Relaxed structures from a DFT study of these cases:
- a Ge dangling bond (backed by three Ge) with P in place of the Ge near the interface of HfO2 on Ge(001)
- a Ge dangling bond (backed by three Ge) near the interface of HfO2 on Ge(001)

They can include metastable forms and reference structures, such as a clean host or a free molecule. Learned potentials proposed many of the starting structures, and made any amorphous part.

A periodic cell (Ge87H3Hf37O86P), relaxed in HSE06:
214
Lattice="11.3521 0 0 0 11.3521 0 -0.0988 -0.4446 27.7928" pbc="T T T"
Ge 11.071 8.846 0.408
Ge 0.417 2.485 0.482
Ge 8.15 5.511 0.53
Ge 5.891 7.977 0.489
Ge 8.749 0.019 0.641
Ge 2.755 0.109 0.586
P 5.187 3.241 0.578
Ge 3.401 4.968 0.697
Ge 9.827 7.053 1.66
Ge 7.091 9.833 1.705
Ge 4.262 1.526 1.918
Ge 4.245 6.916 1.949
Ge 1.334 9.952 1.925
Ge 10.095 1.438 2.031
Ge 1.501 4.111 1.96
Ge 6.836 4.11 2.034
Ge 11.31 5.645 3.139
Ge 2.776 8.435 3.236
Ge 8.494 8.448 3.232
Ge 5.683 11.29 3.173
Ge 8.474 2.774 3.316
Ge 2.796 2.714 3.476
Ge 5.645 5.643 3.495
Ge 0.015 11.292 3.476
Ge 4.235 9.885 4.641
Ge 7.094 1.284 4.695
Ge 9.904 4.259 4.674
Ge 1.37 7.001 4.657
Ge 9.883 9.828 4.743
Ge 4.223 4.169 4.823
Ge 7.108 7.093 4.773
Ge 1.41 1.334 4.897
Ge 5.687 2.721 6.139
Ge 2.775 5.613 6.139
Ge 11.326 8.404 6.117
Ge 5.641 8.495 6.136
Ge 8.482 -0.093 6.151
Ge 11.295 2.818 6.164
Ge 8.516 5.651 6.161
Ge 2.864 11.242 6.199
Ge 7.088 4.178 7.54
Ge 4.2 7.043 7.535
Ge 4.285 1.333 7.601
Ge 9.883 1.356 7.564
Ge 1.39 4.215 7.588
Ge 9.935 7.032 7.606
Ge 1.394 9.81 7.553
Ge 7.072 9.876 7.587
Ge -0.03 -0.098 8.941
Ge 5.625 5.596 8.926
Ge 5.683 -0.082 9.029
Ge 2.834 2.776 8.971
Ge 8.498 2.794 8.995
Ge -0.011 5.611 9.023
Ge 2.783 8.409 9.001
Ge 8.515 8.481 9.001
Ge 1.395 1.322 10.325
Ge 7.056 7.021 10.314
Ge 7.104 1.362 10.416
Ge 4.222 4.216 10.424
Ge 9.957 4.171 10.429
Ge 4.217 9.832 10.378
Ge 1.358 7.034 10.479
Ge 9.942 9.887 10.473
Ge 2.788 -0.083 11.746
Ge 8.521 5.681 11.726
Ge 0.023 2.678 11.812
Ge 5.66 2.764 11.804
Ge 5.62 8.379 11.752
Ge 8.571 0.028 11.876
Ge 2.735 5.571 11.878
Ge -0.011 8.469 11.964
Ge 7.266 4.101 13.091
Ge 7.043 9.907 13.059
Ge 4.145 1.37 13.159
Ge 4.192 6.974 13.236
Ge 1.315 4.135 13.305
Ge 9.88 7.004 13.338
Ge 1.468 9.927 13.335
Ge 10.035 1.343 13.417
Ge 5.901 5.638 14.297
Ge 5.491 -0.182 14.42
Ge 10.788 5.088 14.523
Ge 8.179 8.362 14.539
Ge 9.08 3.294 14.568
Ge 3.173 8.729 14.625
Ge 2.604 2.534 14.685
O 6.771 7.211 14.691
Ge 0.255 0.074 14.91
O 4.362 10.003 15.208
H 6.308 0.475 15.547
O 1.464 1.332 15.513
O 5.863 5.186 16.002
H 11.235 5.34 15.952
O 3.511 2.832 16.123
O 8.622 3.025 16.25
O 2.585 8.436 16.221
O 7.986 8.805 16.242
O 10.887 10.759 16.331
O 2.997 5.612 16.368
O 8.46 5.929 16.68
Hf 6.573 7.102 16.85
O 0.019 7.879 17.01
O 4.959 8.069 17.16
O 4.31 0.53 17.336
Hf 1.82 6.881 17.427
O 8.079 0.486 17.514
O 5.755 3.012 17.509
Hf 7.463 4.168 17.472
Hf 4.012 9.799 17.549
O 2.069 10.633 17.522
Hf 3.956 4.372 17.56
Hf 2.403 1.288 17.722
O 0.246 5.616 17.918
Hf 6.194 1.087 17.964
Hf 0.241 9.681 18.042
O 2.181 3.309 18.115
Hf 9.821 6.685 18.179
Hf 8.161 9.803 18.162
O 6.091 10.275 18.189
O 5.825 5.611 18.352
O 7.569 7.704 18.524
O 0.474 1.193 18.58
Hf 9.715 1.528 18.556
O 9.837 8.596 18.774
O 2.779 5.651 18.901
O 1.853 8.305 18.89
O 9.842 10.872 18.892
O 8.018 2.711 18.969
O 10.437 3.461 18.979
O 8.303 5.249 18.972
Hf 0.886 4.251 19.299
O 3.939 9.86 19.563
O 2.863 1.107 19.752
O 5.731 0.957 19.858
O 4.231 3.75 19.862
Hf 6.761 6.43 19.929
O 0.622 10.205 20.044
O 7.721 10.168 20.133
O 10.226 6.124 20.183
Hf 9.052 4.035 20.477
O 5.949 8.15 20.523
O 10.049 1.375 20.625
Hf 5.719 10.227 20.569
Hf 0.982 0.836 20.662
Hf 2.41 9.087 20.745
O 1.235 2.859 20.832
Hf 4.414 2.076 20.89
Hf 3.394 5.422 20.854
O 1.24 5.428 21.023
Hf 9.527 10.417 21.001
O 7.821 5.431 21.339
O 3.336 7.344 21.342
O 5.354 5.776 21.477
O 10.453 3.935 21.926
Hf 10.991 6.724 21.944
O 9.533 8.588 21.913
O 4.171 9.539 22.028
O 2.013 10.827 21.996
O 8.063 3.029 22.065
O 0.889 8.313 22.129
O 5.423 0.303 22.22
O 10.913 -0.128 22.355
O 8.361 0.153 22.372
Hf 5.158 7.756 22.407
O 3.22 1.733 22.477
O 5.347 3.123 22.474
O 3.046 4.362 22.524
Hf 1.021 3.886 22.631
O 6.75 9.213 22.733
Hf 9.665 1.863 22.757
Hf 6.75 4.498 22.779
Hf 3.644 -0.142 23.296
O 0.348 2.063 23.405
O 9.559 6.443 23.372
O 6.775 6.7 23.377
Hf 0.601 9.872 23.443
O 0.673 5.717 23.546
Hf 8.391 8.202 23.647
Hf 6.792 -0.2 23.741
Hf 3.877 3.181 23.96
O 4.611 7.492 24.339
O 2.435 9.839 24.305
O 9.546 3.403 24.439
O 10.334 9.068 24.437
O 9.282 0.988 24.621
O 4.999 10.419 24.619
O 6.71 1.622 24.737
O 1.899 3.678 24.665
O 7.403 4.548 24.737
O 4.934 4.73 24.685
O 3.111 1.376 24.906
O 7.98 9.886 24.887
O 0.295 -0.141 25.126
Hf 9.388 5.377 25.074
Hf 1.144 1.716 25.237
Hf 6.099 6.306 25.285
Hf 1.487 5.691 25.471
O 8.137 6.996 25.465
Hf 8.232 2.445 25.631
Hf 3.682 8.862 25.57
Hf 9.717 10.64 25.58
O 2.22 7.483 25.743
O 11.031 5.705 26.171
O 11.21 2.477 26.655
O 5.254 7.823 26.651
O 2.688 4.872 26.922
H 0.28 8.019 26.887
O 8.498 0.582 26.981
O 8.621 4.108 26.968
O 3.409 9.967 27.243
O 1.573 0.89 27.588
O 6.704 6.074 27.614
O 9.857 9.775 27.578
